Computed values

La₅Mo₂O₁₂ (space group C2) by r2SCAN+U => shear modulus of elasticity 51 GPa, Young's modulus (Y) 135 GPa